Formula & Symmetry & Functional & Formation energy from the elements [eV per atom] \\
\hline
delafossite CuGaO$_2$ & R$\bar{3}$m & rVV10 & -1.44 \\
ThOS & P4/nmm & RPBE & -2.87 \\